Relaxed structures from a DFT study of an Al vacancy near the interface of pseudomorphic Al0.5Ga0.5N on GaN(0001)

They can include metastable forms and reference structures, such as a clean host or a free molecule. Learned potentials proposed many of the starting structures, and made any amorphous part.

A periodic cell (Al39Ga120N160, charge +3), relaxed in r2SCAN:
319
Lattice="12.7344 0 0 0 11.0283 0 0 0 25.6158" pbc="T T T"
N 6.261 7.408 0.395
N 6.355 1.849 0.72
N 9.529 1.839 0.665
N 12.72 1.847 0.719
N 3.17 1.856 0.674
N 1.58 4.605 0.677
N 4.772 4.616 0.726
N 7.943 4.598 0.655
N 11.134 4.595 0.718
N 3.137 7.382 0.735
N 9.53 7.357 0.687
N 12.706 7.356 0.667
N 1.562 10.128 0.724
N 4.722 10.134 0.691
N 7.934 10.105 0.722
N 11.115 10.11 0.667
Ga 7.897 6.456 1.224
Ga 3.158 3.683 1.35
Ga 4.717 6.457 1.312
Ga 6.308 9.227 1.3
Ga 1.582 0.937 1.363
Ga 4.74 0.938 1.362
Ga 7.948 0.93 1.363
Ga 11.132 0.923 1.352
Ga 0.007 3.679 1.365
Ga 6.333 3.676 1.385
Ga 9.566 3.665 1.369
Ga 1.557 6.432 1.36
Ga 11.152 6.417 1.376
Ga 3.142 9.217 1.385
Ga 9.535 9.225 1.377
Ga 12.71 9.195 1.353
N 7.914 6.454 3.184
N 6.341 9.184 3.243
N 1.579 0.932 3.303
N 4.76 0.929 3.299
N 7.943 0.923 3.296
N 11.123 0.925 3.292
N 3.169 3.687 3.292
N 6.354 3.684 3.301
N 9.531 3.683 3.292
N 12.72 3.685 3.302
N 1.568 6.44 3.298
N 11.12 6.44 3.297
N 4.768 6.454 3.251
N 3.16 9.204 3.312
N 9.534 9.196 3.295
N 12.712 9.196 3.294
Ga 12.719 1.845 3.95
Ga 4.757 4.612 3.935
Ga 7.941 4.619 3.921
Ga 3.164 7.362 3.938
Ga 6.346 7.362 3.928
Ga 9.516 7.354 3.919
Ga 4.757 10.116 3.941
Ga 7.932 10.11 3.933
Ga 3.168 1.85 3.954
Ga 6.352 1.841 3.953
Ga 9.534 1.84 3.953
Ga 1.578 4.603 3.953
Ga 11.131 4.598 3.953
Ga 12.717 7.364 3.955
Ga 1.568 10.123 3.954
Ga 11.129 10.118 3.953
N 3.172 1.845 5.895
N 6.356 1.846 5.891
N 9.536 1.844 5.892
N 12.72 1.843 5.893
N 1.579 4.6 5.894
N 4.763 4.607 5.878
N 7.947 4.612 5.866
N 11.129 4.6 5.891
N 3.173 7.356 5.882
N 6.356 7.357 5.868
N 9.528 7.353 5.864
N 12.718 7.358 5.894
N 1.576 10.116 5.896
N 4.766 10.114 5.883
N 7.94 10.112 5.876
N 11.126 10.114 5.892
Ga 1.579 0.926 6.541
Ga 4.764 0.924 6.536
Ga 7.945 0.922 6.536
Ga 11.129 0.925 6.54
Ga 3.174 3.684 6.536
Ga 6.356 3.688 6.527
Ga 9.534 3.685 6.531
Ga 12.722 3.681 6.541
Ga 1.58 6.439 6.536
Ga 4.763 6.441 6.533
Ga 7.943 6.441 6.533
Ga 11.124 6.439 6.532
Ga 3.171 9.195 6.532
Ga 6.354 9.194 6.533
Ga 9.533 9.192 6.527
Ga 12.72 9.196 6.541
N 1.583 0.923 8.489
N 4.768 0.922 8.483
N 7.95 0.92 8.485
N 11.133 0.923 8.486
N 3.178 3.681 8.484
N 6.36 3.682 8.479
N 9.539 3.681 8.48
N 12.724 3.68 8.489
N 1.584 6.438 8.484
N 4.769 6.438 8.482
N 7.949 6.437 8.479
N 11.13 6.438 8.483
N 3.176 9.193 8.483
N 6.359 9.191 8.48
N 9.54 9.191 8.479
N 12.725 9.194 8.487
Ga 3.178 1.843 9.123
Ga 6.358 1.842 9.122
Ga 9.543 1.843 9.122
Ga 12.725 1.841 9.128
Ga 1.586 4.599 9.123
Ga 4.769 4.599 9.125
Ga 7.951 4.6 9.124
Ga 11.131 4.598 9.125
Ga 3.175 7.355 9.125
Ga 6.36 7.356 9.125
Ga 9.54 7.355 9.126
Ga 12.726 7.355 9.122
Ga 1.583 10.112 9.125
Ga 4.769 10.112 9.122
Ga 7.949 10.11 9.125
Ga 11.133 10.112 9.123
N 3.183 1.84 11.076
N 6.362 1.839 11.081
N 9.549 1.841 11.077
N 12.729 1.837 11.084
N 1.591 4.597 11.076
N 4.772 4.596 11.083
N 7.957 4.598 11.079
N 11.136 4.595 11.084
N 3.18 7.351 11.082
N 6.367 7.354 11.079
N 9.544 7.351 11.084
N 12.732 7.353 11.077
N 1.587 10.109 11.082
N 4.776 10.111 11.077
N 7.953 10.108 11.083
N 11.139 10.11 11.077
Ga 1.591 0.92 11.708
Ga 4.771 0.919 11.717
Ga 7.957 0.921 11.706
Ga 11.137 0.919 11.717
Ga -0.001 3.678 11.707
Ga 3.179 3.676 11.717
Ga 6.366 3.678 11.71
Ga 9.545 3.676 11.72
Ga 1.588 6.432 11.716
Ga 4.774 6.435 11.71
Ga 7.954 6.432 11.722
Ga 11.141 6.435 11.709
Ga 3.182 9.192 11.706
Ga 6.362 9.189 11.72
Ga 9.549 9.191 11.709
Ga 12.73 9.19 11.716
N 1.627 0.936 13.666
N 4.747 0.9 13.689
N 7.991 0.936 13.665
N 11.113 0.9 13.689
N 0.035 3.694 13.665
N 3.155 3.657 13.689
N 6.402 3.693 13.672
N 9.52 3.657 13.695
N 1.564 6.414 13.688
N 7.931 6.413 13.7
N 4.811 6.451 13.671
N 11.175 6.451 13.671
N 3.217 9.208 13.664
N 6.337 9.169 13.695
N 9.584 9.205 13.671
N 12.707 9.172 13.689
Ga 0.005 1.837 14.271
Al 3.187 1.838 14.263
Ga 6.369 1.835 14.274
Al 9.553 1.834 14.26
Al 1.597 4.595 14.262
Ga 4.777 4.593 14.271
Al 7.962 4.592 14.269
Ga 11.149 4.592 14.269
Al 0.007 7.352 14.26
Ga 3.186 7.354 14.271
Al 6.37 7.35 14.268
Ga 9.555 7.351 14.276
Ga 1.597 10.109 14.273
Al 4.775 10.109 14.261
Ga 7.962 10.11 14.269
Al 11.148 10.108 14.26
N 3.159 1.818 16.169
N 6.401 1.849 16.248
N 9.523 1.811 16.167
N 0.038 1.852 16.24
N 1.57 4.575 16.168
N 4.81 4.608 16.242
N 7.932 4.573 16.187
N 11.182 4.606 16.241
N 6.345 7.328 16.185
N 12.714 7.331 16.165
N 3.221 7.369 16.241
N 1.63 10.124 16.244
N 4.745 10.088 16.166
N 7.993 10.125 16.241
N 11.118 10.087 16.166
N 9.587 7.365 16.263
Al 1.605 0.919 16.793
Ga 4.77 0.909 16.8
Al 7.967 0.917 16.794
Ga 11.147 0.912 16.791
Al 0.018 3.674 16.79
Ga 3.184 3.668 16.8
Al 6.366 3.669 16.792
Ga 9.561 3.659 16.785
Ga 1.598 6.427 16.797
Al 4.777 6.428 16.785
Ga 7.961 6.423 16.792
Al 11.168 6.427 16.781
Ga 0.003 9.184 16.793
Al 3.194 9.189 16.799
Ga 6.362 9.195 16.784
Al 9.561 9.201 16.784
N 1.64 0.939 18.699
N 7.998 0.926 18.707
N 0.053 3.694 18.696
N 6.397 3.684 18.706
N 4.812 6.446 18.693
N 11.209 6.442 18.693
N 3.23 9.203 18.711
N 9.592 9.222 18.699
N 4.749 0.889 18.779
N 11.125 0.896 18.766
N 9.539 3.637 18.765
N 3.171 3.658 18.78
N 1.583 6.412 18.775
N 7.945 6.406 18.84
N 6.338 9.176 18.761
N 12.714 9.167 18.767
Ga 0.022 1.839 19.316
Al 3.19 1.835 19.329
Ga 6.375 1.824 19.323
Al 9.559 1.813 19.32
Al 7.969 4.533 19.274
Al 1.605 4.59 19.326
Ga 4.787 4.606 19.338
Ga 11.172 4.583 19.31
Al 0.027 7.349 19.321
Ga 3.204 7.353 19.337
Al 6.337 7.367 19.265
Ga 9.625 7.378 19.25
Ga 1.609 10.115 19.32
Al 4.777 10.101 19.337
Ga 7.96 10.105 19.327
Al 11.16 10.11 19.317
N 3.167 1.823 21.235
N 9.515 1.792 21.228
N 7.945 4.542 21.222
N 1.578 4.574 21.229
N 6.353 7.33 21.195
N 12.726 7.326 21.226
N 11.114 10.08 21.22
N 6.405 1.849 21.303
N 0.042 1.855 21.29
N 11.186 4.601 21.292
N 4.834 4.651 21.342
N 3.261 7.365 21.331
N 9.62 7.368 21.292
N 1.632 10.13 21.294
N 4.766 10.063 21.256
N 7.973 10.092 21.328
Ga 7.989 6.422 21.357
Ga 11.156 0.908 21.837
Ga 9.579 3.639 21.828
Al 6.371 3.664 21.846
Al 11.187 6.415 21.831
Ga 0.007 9.184 21.846
Al 9.566 9.198 21.836
Al 1.607 0.927 21.855
Ga 4.771 0.901 21.852
Al 7.957 0.897 21.857
Al 0.029 3.672 21.852
Ga 3.196 3.68 21.861
Ga 1.617 6.422 21.851
Al 4.841 6.474 21.896
Ga 6.356 9.131 21.89
Al 3.184 9.195 21.866
N 6.401 3.671 23.746
N 11.219 6.429 23.739
N 9.59 9.22 23.741
N 4.739 0.854 23.819
N 7.972 0.866 23.766
N 11.131 0.897 23.803
N 1.637 0.965 23.754
N 9.546 3.606 23.8
N 0.058 3.708 23.753
N 3.21 3.704 23.828
N 1.614 6.418 23.818
N 3.172 9.231 23.76
N 12.695 9.165 23.815
N 4.988 6.668 23.886
N 6.226 8.938 23.937
Ga 6.34 1.759 24.401
Al 9.568 1.752 24.394
Ga 0.022 1.856 24.392
Al 3.192 1.853 24.4
Al 1.617 4.602 24.404
Ga 4.838 4.641 24.426
Ga 11.179 4.569 24.404
Al 0.072 7.356 24.396
Ga 3.187 7.42 24.427
N 6.235 7.435 24.45
Ga 7.941 10.027 24.422
Ga 1.574 10.145 24.398
Al 4.69 10.078 24.439
Al 11.177 10.144 24.396
Al 7.967 4.179 24.508
Ga 9.895 7.529 24.48

A periodic cell (Al39Ga120N160, charge +3), relaxed in r2SCAN:
319
Lattice="12.7344 0 0 0 11.0283 0 0 0 25.6158" pbc="T T T"
N 0.002 1.839 0.708
N 3.183 1.829 0.652
N 6.367 1.84 0.717
N 9.547 1.833 0.652
N 1.594 4.596 0.665
N 4.794 4.601 0.7
N 7.935 4.604 0.658
N 11.139 4.599 0.71
N 3.2 7.364 0.698
N 9.537 7.364 0.698
N 12.732 7.362 0.652
N 1.6 10.107 0.711
N 4.775 10.083 0.659
N 7.961 10.092 0.7
N 11.132 10.106 0.666
Ga 1.586 0.918 1.341
Ga 11.146 0.914 1.328
Ga 4.753 0.95 1.333
Ga 7.98 0.956 1.343
Ga 3.146 3.639 1.325
Ga 9.577 3.64 1.327
Ga 0.004 3.672 1.341
Ga 1.545 6.423 1.325
Ga 11.187 6.431 1.337
Ga 12.728 9.198 1.331
Ga 6.37 3.666 1.37
Ga 3.17 9.2 1.368
Ga 9.572 9.203 1.367
Ga 4.502 6.274 1.467
Ga 8.232 6.267 1.456
Ga 6.36 9.505 1.459
N 1.593 0.923 3.287
N 4.772 0.908 3.279
N 7.96 0.911 3.286
N 11.139 0.921 3.279
N 0.001 3.682 3.287
N 3.187 3.676 3.274
N 6.368 3.67 3.301
N 9.541 3.677 3.275
N 1.594 6.435 3.273
N 4.776 6.432 3.311
N 7.956 6.43 3.301
N 11.138 6.438 3.281
N 3.183 9.19 3.3
N 6.364 9.187 3.304
N 9.553 9.191 3.299
N 12.731 9.189 3.281
Ga 3.176 1.836 3.945
Ga 6.366 1.822 3.948
Ga 9.558 1.836 3.945
Ga 12.733 1.842 3.936
Ga 1.589 4.594 3.941
Ga 11.144 4.594 3.938
Ga 0 7.358 3.943
Ga 1.578 10.118 3.943
Ga 11.154 10.119 3.946
Ga 4.775 4.558 3.973
Ga 7.957 4.559 3.976
Ga 6.367 7.35 3.956
Ga 3.152 7.37 3.973
Ga 9.579 7.371 3.971
Ga 4.742 10.12 3.978
Ga 7.99 10.12 3.974
N 3.185 1.838 5.884
N 6.366 1.835 5.886
N 9.548 1.838 5.884
N 12.733 1.838 5.88
N 1.593 4.595 5.881
N 4.775 4.593 5.896
N 7.957 4.594 5.897
N 11.14 4.595 5.879
N -0.001 7.351 5.883
N 3.182 7.351 5.896
N 6.367 7.351 5.879
N 9.549 7.352 5.895
N 1.591 10.109 5.885
N 4.774 10.108 5.899
N 7.958 10.107 5.897
N 11.142 10.109 5.886
Ga 1.588 0.919 6.538
Ga 4.773 0.923 6.548
Ga 7.959 0.923 6.548
Ga 11.144 0.92 6.538
Ga 3.175 3.673 6.545
Ga 9.557 3.673 6.544
Ga 12.733 3.674 6.534
Ga 1.585 6.428 6.544
Ga 4.772 6.431 6.549
Ga 7.96 6.432 6.549
Ga 11.146 6.428 6.544
Ga -0.001 9.19 6.539
Ga 6.367 9.19 6.55
Ga 6.365 3.669 6.552
Ga 3.175 9.192 6.552
Ga 9.556 9.193 6.551
N 1.59 0.918 8.482
N 4.774 0.918 8.485
N 7.957 0.918 8.487
N 11.141 0.919 8.48
N 3.182 3.675 8.483
N 6.365 3.674 8.489
N 9.55 3.675 8.483
N 12.733 3.676 8.48
N 1.59 6.432 8.483
N 4.775 6.432 8.486
N 7.957 6.433 8.484
N 11.141 6.432 8.485
N 3.181 9.189 8.489
N 6.366 9.188 8.485
N 9.55 9.189 8.489
N 12.733 9.189 8.481
Ga 3.181 1.837 9.131
Ga 6.365 1.835 9.136
Ga 9.553 1.837 9.131
Ga 12.732 1.838 9.13
Ga 1.589 4.594 9.13
Ga 4.771 4.592 9.135
Ga 7.96 4.594 9.132
Ga 11.142 4.593 9.132
Ga 3.179 7.35 9.134
Ga 9.55 7.35 9.134
Ga 0 7.353 9.13
Ga 6.367 7.351 9.136
Ga 1.587 10.11 9.133
Ga 4.774 10.109 9.133
Ga 7.957 10.108 9.135
Ga 11.145 10.111 9.13
N 3.184 1.838 11.076
N 6.363 1.835 11.083
N 9.552 1.838 11.076
N 12.731 1.836 11.08
N 1.592 4.595 11.075
N 4.771 4.592 11.082
N 7.96 4.595 11.076
N 11.14 4.592 11.081
N 3.179 7.349 11.082
N 9.547 7.349 11.082
N 0.001 7.353 11.076
N 6.368 7.352 11.079
N 1.587 10.107 11.081
N 4.776 10.109 11.077
N 7.955 10.107 11.083
N 11.144 10.11 11.076
Ga 1.591 0.919 11.715
Ga 4.771 0.918 11.725
Ga 7.96 0.92 11.715
Ga 11.14 0.917 11.725
Ga 0 3.675 11.715
Ga 3.179 3.673 11.725
Ga 6.367 3.675 11.714
Ga 9.549 3.673 11.725
Ga 1.587 6.43 11.725
Ga 4.774 6.432 11.715
Ga 7.957 6.43 11.726
Ga 11.144 6.432 11.714
Ga 3.182 9.19 11.713
Ga 6.364 9.189 11.726
Ga 9.552 9.19 11.713
Ga 12.731 9.188 11.726
N 1.621 0.937 13.665
N 4.743 0.901 13.688
N 7.99 0.938 13.665
N 11.111 0.9 13.689
N 0.03 3.693 13.666
N 3.15 3.657 13.688
N 6.397 3.692 13.663
N 9.52 3.657 13.687
N 1.559 6.414 13.688
N 4.805 6.45 13.666
N 7.928 6.414 13.689
N 11.174 6.45 13.664
N 3.212 9.208 13.663
N 6.335 9.172 13.689
N 9.583 9.208 13.663
N 12.702 9.171 13.689
Ga 0 1.838 14.281
Al 3.182 1.837 14.268
Ga 6.367 1.837 14.279
Al 9.551 1.838 14.268
Al 1.591 4.594 14.269
Ga 4.775 4.592 14.275
Al 7.959 4.591 14.264
Ga 11.143 4.595 14.28
Al -0.001 7.351 14.268
Ga 3.181 7.353 14.275
Al 6.366 7.351 14.265
Ga 9.554 7.353 14.275
Ga 1.591 10.11 14.28
Al 4.772 10.11 14.264
Ga 7.962 10.111 14.275
Al 11.143 10.109 14.268
N 3.149 1.819 16.168
N 9.518 1.819 16.167
N 0.028 1.855 16.244
N 6.395 1.853 16.244
N 1.558 4.576 16.169
N 4.803 4.607 16.238
N 7.926 4.57 16.163
N 11.171 4.612 16.244
N 6.333 7.332 16.165
N 12.701 7.332 16.168
N 3.208 7.37 16.238
N 9.583 7.37 16.238
N 1.62 10.126 16.244
N 4.737 10.092 16.162
N 7.991 10.128 16.237
N 11.11 10.09 16.168
Al 1.595 0.922 16.799
Ga 4.765 0.914 16.799
Al 7.964 0.922 16.796
Ga 11.134 0.915 16.802
Al 0.003 3.678 16.799
Ga 3.174 3.67 16.8
Al 6.37 3.676 16.795
Ga 9.543 3.67 16.801
Ga 1.582 6.428 16.801
Al 4.772 6.431 16.78
Ga 7.958 6.423 16.781
Al 11.147 6.435 16.798
Al 3.185 9.192 16.795
Ga 6.358 9.193 16.78
Al 9.555 9.192 16.794
Ga 12.726 9.184 16.801
N 1.627 0.94 18.703
N 7.993 0.938 18.702
N 0.034 3.697 18.701
N 6.4 3.696 18.702
N 4.801 6.447 18.679
N 7.934 6.409 18.747
N 11.177 6.453 18.703
N 3.218 9.208 18.702
N 6.334 9.179 18.746
N 9.584 9.209 18.7
N 4.742 0.898 18.773
N 11.108 0.902 18.773
N 3.153 3.657 18.774
N 9.516 3.656 18.774
N 1.559 6.415 18.775
N 12.701 9.17 18.773
Al 6.365 7.35 19.244
Ga 0.006 1.843 19.322
Al 3.181 1.835 19.327
Ga 6.373 1.839 19.317
Al 9.544 1.835 19.328
Al 1.587 4.591 19.324
Ga 4.781 4.601 19.313
Al 7.954 4.594 19.317
Ga 11.148 4.598 19.321
Al 12.729 7.349 19.329
Ga 3.191 7.353 19.314
Ga 9.556 7.354 19.311
Ga 1.597 10.114 19.319
Al 4.773 10.104 19.315
Ga 7.963 10.111 19.309
Al 11.139 10.108 19.321
N 6.336 7.333 21.121
N 3.159 1.819 21.236
N 9.503 1.818 21.238
N 1.56 4.574 21.229
N 7.914 4.591 21.233
N 12.697 7.328 21.239
N 4.753 10.072 21.232
N 11.104 10.09 21.226
N 0.031 1.858 21.297
N 6.397 1.854 21.297
N 4.813 4.632 21.309
N 11.168 4.613 21.3
N 3.233 7.363 21.309
N 9.564 7.366 21.303
N 1.626 10.127 21.296
N 7.977 10.112 21.301
Al 1.596 0.924 21.846
Ga 4.775 0.9 21.839
Al 7.952 0.907 21.844
Ga 11.134 0.919 21.842
Al 0.002 3.68 21.848
Ga 3.183 3.679 21.839
Al 6.368 3.673 21.839
Ga 9.533 3.68 21.84
Ga 1.593 6.426 21.838
Al 11.133 6.433 21.846
Al 4.835 6.466 21.785
Ga 7.903 6.459 21.787
Ga 6.362 9.126 21.787
Al 3.185 9.191 21.839
Al 9.555 9.193 21.835
Ga 12.726 9.19 21.841
N 5.079 6.604 23.736
N 3.212 9.207 23.749
N 9.587 9.212 23.748
N 4.77 0.825 23.821
N 7.966 0.876 23.76
N 11.098 0.915 23.814
N 1.637 0.952 23.752
N 0.036 3.714 23.755
N 3.198 3.69 23.821
N 6.396 3.675 23.752
N 9.461 3.701 23.821
N 1.606 6.425 23.82
N 11.124 6.465 23.76
N 7.649 6.565 23.799
N 6.331 8.849 23.8
N 12.697 9.18 23.814
N 6.345 7.334 24.289
Al 3.205 1.826 24.363
Ga 6.368 1.812 24.371
Al 9.525 1.837 24.362
Ga 0.004 1.851 24.367
Al 1.603 4.598 24.376
Ga 4.838 4.631 24.358
Al 7.881 4.627 24.372
Ga 11.133 4.6 24.366
Ga 3.241 7.384 24.357
Ga 9.494 7.391 24.356
Al 12.73 7.362 24.362
Al 4.771 10.019 24.373
Ga 7.96 10.031 24.358
Ga 1.589 10.123 24.368
Al 11.143 10.123 24.378

A periodic cell (Al39Ga120N160, charge +3), relaxed in r2SCAN:
319
Lattice="12.7344 0 0 0 11.0283 0 0 0 25.6158" pbc="T T T"
N 6.467 7.412 0.408
N 0.018 1.849 0.719
N 3.202 1.841 0.666
N 6.381 1.853 0.72
N 9.562 1.862 0.674
N 1.6 4.597 0.671
N 4.789 4.605 0.699
N 7.958 4.618 0.684
N 11.154 4.61 0.723
N 0.024 7.359 0.668
N 3.201 7.361 0.697
N 9.598 7.386 0.735
N 1.618 10.114 0.715
N 4.797 10.104 0.681
N 8.008 10.142 0.734
N 11.17 10.129 0.678
Ga 4.832 6.467 1.242
Ga 8.017 6.453 1.305
Ga 6.414 9.233 1.305
Ga 1.604 0.932 1.364
Ga 4.786 0.925 1.353
Ga 7.993 0.95 1.371
Ga 11.151 0.934 1.35
Ga 0.004 3.681 1.363
Ga 3.158 3.668 1.367
Ga 6.409 3.681 1.384
Ga 9.563 3.688 1.351
Ga 1.58 6.413 1.368
Ga 11.175 6.443 1.37
Ga 0.011 9.198 1.353
Ga 3.209 9.226 1.382
Ga 9.599 9.222 1.383
N 4.817 6.458 3.197
N 7.964 6.455 3.247
N 6.387 9.186 3.246
N 1.61 0.929 3.301
N 4.789 0.924 3.291
N 7.972 0.934 3.305
N 11.153 0.933 3.296
N 0.015 3.688 3.301
N 3.198 3.686 3.292
N 6.38 3.688 3.301
N 9.559 3.69 3.293
N 1.611 6.44 3.293
N 11.163 6.445 3.306
N 0.016 9.199 3.295
N 3.201 9.199 3.3
N 9.574 9.207 3.312
Ga 0.012 1.848 3.949
Ga 4.791 4.62 3.921
Ga 7.975 4.615 3.938
Ga 3.213 7.356 3.921
Ga 6.387 7.364 3.931
Ga 9.566 7.365 3.938
Ga 4.8 10.114 3.938
Ga 7.976 10.119 3.939
Ga 3.2 1.843 3.954
Ga 6.379 1.845 3.953
Ga 9.566 1.852 3.954
Ga 1.602 4.601 3.956
Ga 11.155 4.604 3.95
Ga 0.016 7.366 3.956
Ga 1.603 10.119 3.952
Ga 11.164 10.126 3.956
N 0.011 1.845 5.893
N 3.196 1.847 5.893
N 6.375 1.848 5.892
N 9.56 1.847 5.896
N 1.603 4.602 5.893
N 4.785 4.613 5.867
N 7.968 4.609 5.881
N 11.152 4.602 5.893
N 0.014 7.36 5.895
N 3.203 7.355 5.867
N 6.376 7.359 5.871
N 9.558 7.358 5.883
N 1.605 10.116 5.893
N 4.791 10.114 5.88
N 7.965 10.116 5.883
N 11.155 10.118 5.898
Ga 1.602 0.927 6.54
Ga 4.786 0.924 6.537
Ga 7.967 0.926 6.537
Ga 11.152 0.928 6.54
Ga 0.009 3.682 6.541
Ga 3.197 3.687 6.533
Ga 6.374 3.689 6.529
Ga 9.558 3.686 6.536
Ga 1.607 6.441 6.533
Ga 4.787 6.442 6.535
Ga 7.967 6.443 6.534
Ga 11.151 6.44 6.536
Ga 0.012 9.198 6.542
Ga 3.198 9.193 6.529
Ga 6.378 9.196 6.534
Ga 9.559 9.197 6.533
N 1.597 0.923 8.49
N 4.78 0.921 8.485
N 7.962 0.923 8.487
N 11.147 0.925 8.487
N 0.005 3.682 8.49
N 3.192 3.683 8.482
N 6.369 3.683 8.481
N 9.552 3.683 8.485
N 1.6 6.439 8.482
N 4.781 6.438 8.484
N 7.961 6.439 8.482
N 11.146 6.439 8.487
N 0.006 9.195 8.488
N 3.191 9.192 8.481
N 6.372 9.192 8.482
N 9.553 9.195 8.484
Ga 0.003 1.842 9.127
Ga 3.19 1.844 9.123
Ga 6.37 1.844 9.123
Ga 9.555 1.844 9.122
Ga 1.599 4.601 9.124
Ga 4.779 4.6 9.128
Ga 7.962 4.601 9.124
Ga 11.144 4.599 9.125
Ga 0.007 7.356 9.123
Ga 3.189 7.356 9.128
Ga 6.372 7.357 9.127
Ga 9.553 7.356 9.125
Ga 1.598 10.112 9.126
Ga 4.781 10.112 9.124
Ga 7.961 10.112 9.126
Ga 11.147 10.114 9.122
N 3.186 1.843 11.079
N 6.364 1.841 11.082
N 9.551 1.841 11.076
N 12.731 1.838 11.084
N 1.595 4.599 11.081
N 4.773 4.598 11.087
N 7.958 4.599 11.081
N 11.139 4.595 11.081
N 0.003 7.354 11.079
N 3.183 7.351 11.087
N 6.367 7.354 11.082
N 9.545 7.352 11.083
N 1.592 10.108 11.084
N 4.777 10.11 11.081
N 7.954 10.109 11.084
N 11.144 10.112 11.076
Ga 1.592 0.921 11.706
Ga 4.773 0.919 11.716
Ga 7.959 0.922 11.706
Ga 11.138 0.919 11.717
Ga -0.001 3.678 11.705
Ga 3.182 3.677 11.722
Ga 6.366 3.679 11.713
Ga 9.547 3.676 11.716
Ga 1.59 6.434 11.722
Ga 4.776 6.435 11.716
Ga 7.954 6.435 11.723
Ga 11.142 6.435 11.705
Ga 3.184 9.19 11.712
Ga 6.365 9.188 11.724
Ga 9.551 9.193 11.705
Ga 12.731 9.191 11.716
N 1.618 0.936 13.664
N 4.74 0.899 13.688
N 7.985 0.937 13.665
N 11.105 0.901 13.689
N 0.024 3.694 13.664
N 3.151 3.658 13.7
N 6.389 3.694 13.677
N 9.514 3.657 13.688
N 1.558 6.417 13.699
N 4.801 6.449 13.682
N 7.918 6.416 13.7
N 11.167 6.45 13.663
N 3.21 9.203 13.676
N 6.332 9.166 13.7
N 9.578 9.209 13.663
N 12.696 9.172 13.688
Al 3.179 1.832 14.259
Ga 6.363 1.834 14.272
Al 9.545 1.838 14.262
Ga 12.728 1.837 14.269
Al 1.583 4.592 14.258
Ga 4.771 4.597 14.288
Al 7.956 4.593 14.261
Ga 11.136 4.595 14.271
Ga 3.181 7.35 14.287
Al 6.358 7.349 14.28
Ga 9.548 7.355 14.268
Al 12.725 7.353 14.258
Ga 1.584 10.109 14.268
Al 4.771 10.109 14.26
Ga 7.959 10.11 14.269
Al 11.136 10.11 14.262
N 3.143 1.808 16.165
N 6.39 1.847 16.245
N 9.508 1.818 16.168
N 0.018 1.852 16.238
N 1.544 4.569 16.163
N 7.92 4.571 16.165
N 11.158 4.611 16.242
N 6.315 7.324 16.205
N 12.685 7.332 16.163
N 9.571 7.371 16.238
N 1.609 10.123 16.239
N 4.735 10.091 16.164
N 7.985 10.125 16.24
N 11.099 10.088 16.168
N 4.795 4.613 16.283
N 3.207 7.362 16.281
Al 1.58 0.917 16.787
Ga 4.761 0.911 16.797
Al 7.96 0.916 16.796
Ga 11.124 0.913 16.795
Ga 3.151 3.655 16.777
Al 6.377 3.666 16.786
Ga 9.535 3.667 16.801
Al 12.719 3.672 16.789
Ga 1.554 6.419 16.777
Al 4.766 6.43 16.834
Ga 7.958 6.419 16.782
Al 11.13 6.433 16.792
Al 3.178 9.205 16.783
Ga 6.356 9.2 16.782
Al 9.546 9.19 16.797
Ga 12.714 9.184 16.792
N 1.608 0.934 18.694
N 7.99 0.929 18.706
N 0.013 3.691 18.693
N 6.414 3.676 18.699
N 11.152 6.449 18.701
N 3.208 9.232 18.695
N 9.572 9.204 18.709
N 4.737 0.889 18.778
N 11.096 0.9 18.768
N 3.118 3.628 18.757
N 9.501 3.657 18.779
N 1.516 6.401 18.756
N 7.932 6.406 18.755
N 6.334 9.186 18.755
N 12.688 9.167 18.767
N 4.788 6.442 18.85
Ga 4.766 4.484 19.249
Ga 3.08 7.401 19.247
Al 3.162 1.806 19.32
Ga 6.376 1.817 19.327
Al 9.538 1.836 19.331
Ga 12.722 1.839 19.319
Al 1.559 4.577 19.313
Al 7.953 4.6 19.339
Ga 11.132 4.595 19.325
Al 12.691 7.349 19.321
Al 6.424 7.387 19.259
Ga 9.547 7.354 19.336
Ga 1.57 10.121 19.318
Al 4.777 10.1 19.335
Ga 7.964 10.113 19.337
Al 11.127 10.109 19.323
N 3.148 1.793 21.226
N 9.496 1.823 21.236
N 1.542 4.564 21.219
Al 4.742 6.416 21.156
N 6.327 7.334 21.174
N 12.668 7.327 21.226
N 11.098 10.092 21.224
N 0.022 1.854 21.291
N 6.391 1.852 21.304
N 4.783 4.578 21.273
N 7.896 4.613 21.262
N 11.153 4.612 21.299
N 3.169 7.366 21.27
N 9.537 7.366 21.326
N 1.619 10.116 21.293
N 4.762 10.05 21.258
N 7.964 10.105 21.328
Al 1.579 0.912 21.844
Ga 3.146 3.646 21.822
Al 6.361 3.674 21.84
Ga 1.544 6.412 21.821
Al 3.18 9.184 21.835
Ga 12.712 9.185 21.847
Ga 4.771 0.891 21.853
Al 7.955 0.91 21.86
Ga 11.123 0.921 21.855
Ga 9.522 3.682 21.861
Al 12.713 3.672 21.854
Al 11.11 6.43 21.859
Ga 7.887 6.468 21.892
Ga 6.366 9.117 21.891
Al 9.556 9.198 21.865
N 1.616 0.934 23.744
N 6.392 3.694 23.746
N 3.23 9.194 23.741
N 4.77 0.817 23.825
N 7.995 0.911 23.761
N 11.1 0.93 23.818
N 3.128 3.616 23.797
N 0.018 3.708 23.753
N 9.453 3.717 23.827
N 1.52 6.396 23.796
N 11.121 6.46 23.759
N 9.628 9.238 23.757
N 12.703 9.171 23.816
N 7.748 6.631 23.946
N 6.439 8.919 23.944
Al 3.174 1.754 24.397
Ga 6.396 1.771 24.403
Al 9.538 1.865 24.4
Ga 12.726 1.857 24.392
Al 1.564 4.574 24.405
Al 7.892 4.646 24.435
Ga 11.122 4.606 24.398
Ga 9.553 7.429 24.425
Al 12.66 7.357 24.398
Al 4.796 10.014 24.433
Ga 1.56 10.145 24.394
Ga 8.036 10.089 24.426
Al 11.159 10.143 24.404
Ga 4.764 4.235 24.485
N 6.483 7.42 24.475
Ga 2.866 7.516 24.48
